Simulation summary

* bare rutile SnO2(110), ordered monolayer of the carboxylic acid C19H38O2 (R-COOH → RCOO* + H*, R = octadecyl, H* on a surface anion), 3.11 molecules per nm², 2 per cell: rev-vdW-DF2 (remark: sensitive to the slab's thickness) tail gauche bond count 0 per cell, mean number of surface anchoring bonds 1.5 per molecule, average length of the bonds between the molecule's oxygen and surface tin 2.16 Å
* bare Cu(111), C atom (bonded to 3 C and As) of intact adsorbed AsH2(tBu), coverage 1.14 per nm²: RPBE ΔSCF on r2SCAN+rVV10 geometries (remark: not checked against measurements; the hole is probably overscreened in this small cell) core-level C 1s binding-energy shift (relative to C bonded to 3 C and As in gaseous AsH2(tBu), after adding the adsorbate-free surface's work function) -0.82 eV
* non-crystalline In–Ga–Zn oxide with [In]:[Ga]:[Zn] = 1:1:2, O atom (neighbours Ga at 1.82 Å (which has 4 O), Zn at 1.93 Å (4 O), In at 2.17 Å (4 O); 3.04 Å from the defect) at an O vacancy holding one H (charge 0; as H on metal; the missing O was bonded to 1 In and 2 Zn; nearest metals Zn at 1.7 Å, Zn at 2.0 Å, In at 2.3 Å, Zn at 3.0 Å and Zn at 3.1 Å): LAK on r2SCAN geometries (remark: a learned potential made the glass; this form is never the stable one in HSE06) s-like net spin within the atom's PAW radius 0.011 electrons, n$_p$↑ − n$_p$↓ within the atomic PAW sphere 0.106 electrons
* arsenic dangling bond with three Ga neighbours plus an added H atom, near the interface of a HfO$_2$ on GaAs(110) stack, d = 1.1 Å from interface 2 into GaAs, lower GaAs(110)/HfO$_2$ interface: DFT (r2SCAN) (remark: one site in one model; one charge is only metastable; a lower structure may be missing; the passivant doesn't stay bonded at the defect; the defect moves or rebonds away from this site; its depth differs with its charge; the same calculation in HSE06 missed its lab check) ε(0/-1) − E$_{VBM}$, GaAs 1.23 eV
* chlorinated monoclinic HfO2(-111), with 9.2 Cl per nm², reaction Hf(acnac)2* + Cl* + Hacnac(g) → Hf(acnac)3* + HCl(g) (acnac = 4-iminopent-2-en-2-olate) at a top Hf atom (originally bonded to 4 O and 3 Cl), 1.31 nm² cell: r2SCAN+rVV10 (remark: not checked against measurements; includes the strain of a crowded layer; may include a rearrangement of the surface) ligand uptake energy (negative = exothermic) 0.32 eV
* elementary step Ni(cyclo[CCHCHCHCH])* → Ni* + cyclo[CCHCHCHCH]* over NiAl(100) with Al termination: r2SCAN+rVV10//rev-vdW-DF2 (remark: this method puts whole depositions too far uphill) reaction energy E$_{rxn}$, non-interacting separate adsorbates 0.28 eV
* N at the Si site with added H near the SiO$_2$/Si(001) interface, interface structure 2, 0.8 Å from interface 1 on the amorphous SiO$_2$ side: hybrid DFT (HSE06) (remark: one site in one model) total spin magnetisation in charge state -2 0.00 μB
* protolytic elimination of HCl from Mo(CH$_3$O)Cl$_4$ + CH$_3$OH to form Mo(CH$_3$O)$_2$Cl$_3$ in the gas phase: transition-state theory with Eckart tunneling on PBE0-D3(BJ)//ωB97X-D3(BJ) (remark: the same calculation in ωB97M-V missed its lab check on rates; overstated, as the saddle lies below the reactants) log10(k$_∞$/cm³ molecule⁻¹ s⁻¹) at 100 °C -13.5, log10(k$_∞$/cm³ molecule⁻¹ s⁻¹) at 200 °C -13.8, log10(k$_∞$/cm³ molecule⁻¹ s⁻¹) at 300 °C -14.0, log10(k$_∞$/cm³ molecule⁻¹ s⁻¹) at 400 °C -14.1
* free-standing ZrO$_2$ slab (parent phase: polar orthorhombic Pca21, orientation: (001), cation layers: 6), polar axis ∥ c, per 1×2 cell of 53 Å²: 2 OH⁻ on the positive face, 2 H⁺ on the negative face, 2 Lu-for-Zr substitutions, 1 O vacancy, with Lu in the surface cation layer at the negative end of the polarization: r2SCAN+rVV10 (remark: not checked against measurements; sensitive to the arrangement of H; the k-mesh can miss a band edge; 4f levels left out) ionisation energy of the positively polarised face 6.43 eV, ionization energy (IE) at the face with negative polarization charge 6.34 eV, E$_{ea}$ (positively polarised face) 2.67 eV, depth of the conduction band minimum below the vacuum level of the negative polar face 2.58 eV, calculated electronic band gap (counting any surface states) 3.76 eV
* amorphous InGaZnO$_4$ with a low mass density of 4.75 g cm⁻³, Zn atom (neighbours O at 1.89, 1.95 and 2.23 Å; nearest metal Zn at 2.74 Å; 4.93 Å from the defect) at an O vacancy holding one H (charge 0; as H on metal; the missing O was bonded to 1 In and 3 Zn; nearest metals Zn at 1.8 Å, Zn at 1.9 Å, In at 2.1 Å, Zn at 2.3 Å and Zn at 3.4 Å): DFT (r2SCAN) (remark: not checked against measurements; a learned potential made the glass; the isotropic part lacks core polarization; this form is never the stable one in HSE06) ⁶⁷Zn Fermi contact coupling constant 173 MHz, ⁶⁷Zn HFC tensor principal value of least magnitude 161 MHz, principal ⁶⁷Zn HFCC (middle in magnitude) 168 MHz, ⁶⁷Zn hyperfine tensor eigenvalue of greatest magnitude 189 MHz
* H-covered Ru(10$\bar{1}$0) at a coverage of 4.4 H atoms/nm², starting from the clean surface, removal of one surface atom as Ru(g), 0.92 nm² supercell: r2SCAN+rVV10 (remark: not checked against measurements; an upper bound; its electronic state is in doubt; r2SCAN+rVV10's magnetism here may be an artefact) ΔE$_{rem}$ (minimum over sites found, any ligands supplied by the surface) 7.90 eV
* Al(acac)I2 adsorbed on Al/Cu-terminated θ-CuAl2(101), acac: acetylacetonate: detailed balance with unit sticking on optB88-vdW//rev-vdW-DF2 (remark: the same calculation in rev-vdW-DF2 missed its lab check on binding energies; some starts fell apart, so it may be short-lived) base-10 logarithm of the desorption rate constant in s⁻¹ at 200 °C 6.3, base-10 logarithm of the desorption rate constant in s⁻¹ at 300 °C 8.7, base-10 logarithm of the desorption rate constant in s⁻¹ at 400 °C 10.3
* self-trapped holes (a peroxide at charge +2) in amorphous Ga-Zn oxide (Ga:Zn = 1:5), on atoms within a few Å of a VBM O site, originally bonded to Zn at 1.90, 1.98, 1.98 and 2.01 Å, E$_F$ at the CBM, relative to the perfect film: HSE06 (relaxed in HSE06) (remark: a learned potential made the glass; not checked against measurements, and a related check on crystals missed; one site in one model) formation energy in charge state +2 3.44 eV
* sphalerite-type cadmium telluride, Zr on the Cd site, charge +2, atom: Te with 1 Zr at 2.78 Å and 3 Cd at 2.98 Å, 2.8 Å from the defect: DFT (r2SCAN) net Bader charge on Te in the ground state -0.77 e, change in Te Bader charge relative to the perfect crystal -0.17 e
* an adlayer of RhCp on Rh(100), 1.82 nm² cell: r2SCAN+rVV10//rev-vdW-DF2 (remark: not checked against measurements; at best metastable in rev-vdW-DF2) average formation energy per adsorbate at a coverage of 4.4 nm⁻², relative to bulk Rh and gas-phase CH$_4$ and H$_2$ 5.39 eV
* B1 magnesia, Zr on the Mg site, q = +1, 1 unpaired spin, defect density 1e20 cm⁻³, without phonon-carrier scattering: r2SCAN + T-matrix and Boltzmann transport (remark: this method missed its lab check on dopants that give free carriers; leaves out scattering by the defect's spin or reorientation) average mass-only phonon-defect scattering rate at 2 THz 0.95 ns⁻¹, average mass-only phonon-defect scattering rate at 3 THz 8.8 ns⁻¹, average mass-only phonon-defect scattering rate at 4 THz 89 ns⁻¹, average mass-only phonon-defect scattering rate at 6 THz 110 ns⁻¹, average mass-only phonon-defect scattering rate at 8 THz 32 ns⁻¹, average mass-only phonon-defect scattering rate at 12 THz 20 ns⁻¹
* Dy2O3 [Ia-3], Nb on Dy's site, on the 8a site with 6 O neighbours at a mean 2.28 Å: hybrid DFT (HSE06) spectral width of the emission at room temperature (h⁺ capture, initial q = +1) 0.69 eV
* IrSi (iridium monosilicide) [Pnma], Bi impurity, Δμ$_i$ ≤ 0 and vacancy E$_f$ ≥ 0 as the only bounds on the rich limits, no limits from other compounds: RPBE on r2SCAN geometries (remark: the same calculation in r2SCAN missed its lab check; this route is in doubt) equilibrium activation energy for diffusion by the Si vacancy mechanism, relative to its most stable site (Ir-rich limit) 2.72 eV, equilibrium activation energy Q for diffusion via Si vacancies in the Si-rich limit, measured from its lowest-energy site 4.23 eV
* Ir(111) (clean), band of the rock of CH3 bonded to C (the 3rd highest in wavenumber of 3 such; 4 modes per cell) at the reacting site after the step ZnEt2 → ZnEt* + Et*, 1.0 nm² surface cell: r2SCAN+rVV10 (remark: such values missed their lab check in r2SCAN+rVV10; noisy force constants; the product may have lower forms) ω$_{harm}$ (intensity-weighted mean) 940 cm^-1, harmonic band position after H → D exchange 696 cm^-1
* fluorine substituting for oxygen in amorphous indium gallium zinc oxide (In:Ga:Zn = 3:1:2), averaged over sites: DD-PBE0 (remark: a learned potential made the glass; not checked against measurements; a lower hop is often missed; one hop doesn't show how mobile it is; the sites that gave a value needn't be typical) minimum F jump barrier, charge state +1 1.17 eV
* non-crystalline In–Ga–Zn oxide with [In]:[Ga]:[Zn] = 3:2:1, O atom (bonded to 2 In, 1 Ga and 1 Zn; to 1 In, 1 Ga and 1 Zn without the defect; 3.67 Å from the defect) at interstitial H (charge +1; as a hydroxyl; nearest metals Ga at 2.5 Å, In at 2.7 Å, Zn at 2.8 Å, Ga at 3.1 Å and In at 3.1 Å): HSE06 on r2SCAN geometries (remark: such values missed their lab check; a learned potential made the glass; includes a lasting rearrangement of the glass) ¹⁷O NMR quadrupolar coupling parameter C_Q 2.06 MHz
* interstitial H in amorphous In-Ga-Sn-O with an In:Ga:Sn atomic ratio of 4:1:1, averaged over sites: hybrid DFT (HSE06) (remark: a learned potential made the glass; not checked against measurements; in r2SCAN it would probably ionise first at most sites) minimum single-hop migration barrier of H among metal sites, q = -1 0.84 eV
* ReCl$_5$···CH$_3$CH(CH$_3$)OH reactant complex on the gas-phase protonolysis pathway to Re(CH$_3$CH(CH$_3$)O)Cl$_4$ + HCl, spin triplet: ωB97X-V Re–Cl distance (bond broken in the reaction) 2.33 Å, Re-Cl Mayer bond order (bond broken by the reaction) 0.96, H–O distance (bond broken in the reaction) 0.97 Å, H-O Mayer bond order (bond broken by the reaction) 0.91, Re-O bond distance (bond that forms during the reaction) 2.17 Å, Mayer bond order of the Re–O bond formed in the reaction 0.40
* MoC (molybdenum monocarbide) [P$\bar{6}$m2], Zn on the Mo site: optB86b-vdW on r2SCAN geometries (remark: not checked against measurements) solution energy of Zn relative to bulk Zn and bulk Mo 4.21 eV